First-principles data

We ran DFT-HSE06 on Cl3AsF6 in P21/c and found that its calculated minimum direct band gap is 3.91 eV and its bandgap calculated with spin–orbit coupling (SOC) is 3.91 eV.
When NbAm3O6 in P21/c is calculated with DFT-HSE06, the calculated minimum direct band gap is 1.06 eV.
When C15H12Ag2N4O6S in P-1 is calculated with DFT-HSE06, the calculated minimum direct band gap is 3.51 eV and the bandgap calculated with spin–orbit coupling (SOC) is 3.46 eV.
We ran DFT-HSE06 on MoPbLiF6 in P-31c and found that its calculated minimum direct band gap is 3.91 eV.
We ran r2SCAN+rVV10 on Ag2LaKSb2 in P-3m1 and found that its calculated minimum direct band gap is 0.92 eV and its bandgap calculated with spin–orbit coupling (SOC) is 0.00 eV.
When CuSrAtO6 in P312 is calculated with r2SCAN+U, the calculated minimum direct band gap is 1.65 eV and the bandgap calculated with spin–orbit coupling (SOC) is 1.58 eV.
When La4SrSi3O13 in P63 is calculated with DFT-HSE06, the calculated minimum direct band gap is 6.47 eV and the bandgap calculated with spin–orbit coupling (SOC) is 6.46 eV.
We ran DFT-HSE06 on TbPbRbCl6 in P-31c (remark: 4f levels left out) and found that its calculated minimum direct band gap is 5.75 eV.